First-principles data

Al3 Sc1 [#221], random distribution of Ge on the Al sublattice, 2.9 per 100 lattice sites, or 4% of the Al sites, atoms at rest, averaged over directions
functional: PBEsol + Kubo-Greenwood
remark: over 15% unsure, as the sampled cells differ; the extrapolation to zero broadening is over 20% unsure
ρ_res: 5.5 micro-ohm cm
specific residual resistivity of the defects ρ0/c: 1.9 μΩ cm per % of sites

Al1 Ru1 [#221], random distribution of Zr on the Al sublattice, 2.8 per 100 lattice sites, or 6% of the Al sites, atoms at rest, averaged over directions
functional: LDA + Kubo-Greenwood on PBEsol geometries
ρ_res: 12.7 micro-ohm cm
specific residual resistivity of the defects ρ0/c: 4.5 μΩ cm per % of sites

Al1 Sc2 [#194], disorder due to antisite defects, long-range order parameter 0.76, where 1 is ordered and 0 random, atoms at rest, averaged over directions
functional: PBEsol + Kubo-Greenwood
remark: not checked against measurements
ρ_res: 182 micro-ohm cm

Al1 Ni1 [#221], random distribution of Ar on the Al sublattice, 6.1 per 100 lattice sites, or 12% of the Al sites, atoms at rest, averaged over directions
functional: LDA + Kubo-Greenwood on PBEsol geometries
remark: the lattice partly rebuilt itself on relaxing; a cell changed shape, which a film might not allow
ρ_res: 70.6 micro-ohm cm
specific residual resistivity of the defects ρ0/c: 12 μΩ cm per % of sites

Ru [#194], random distribution of In on the Ru sublattice, 3.1 per 100 lattice sites, atoms at rest, averaged over directions
functional: LDA + Kubo-Greenwood on PBEsol geometries
ρ_res: 21.1 micro-ohm cm
specific residual resistivity of the defects ρ0/c: 6.8 μΩ cm per % of sites

Al [#225], random distribution of Hf on the Al sublattice, 12.0 per 100 lattice sites, atoms at rest, averaged over directions
functional: LDA + Kubo-Greenwood on PBEsol geometries
ρ_res: 60.5 micro-ohm cm
specific residual resistivity of the defects ρ0/c: 5.0 μΩ cm per % of sites